Calculated properties

Within GGA-PBEsol, Ti4NbMo3Fe4 (space group P2/m) is found to have a volume of 14.3 A^3/atom.